* polar orthorhombic zirconium(IV) oxide, C substituting for Zr: DD-RSH-CAM (remark: the carriers may be the host's own; a charge may not be stable) transition level above valence band (+2/0) 1.69 eV, transition level below conduction band (+2/0) 4.77 eV
* rhombohedral lead zirconate titanate 50/50 (Pb2ZrTiO6) in #160, interstitial Ni: HSE06 (remark: a lower state may be missing; less sure for a partly filled d or f shell; the host's gap is unsure; this method missed its lab check) transition level above valence band (+4/+3) 0.41 eV, transition level below conduction band (+4/+3) 3.52 eV, transition level above valence band (+3/+2) 1.00 eV, transition level below conduction band (+3/+2) 2.93 eV, transition level above valence band (+2/+1) 2.09 eV, transition level below conduction band (+2/+1) 1.84 eV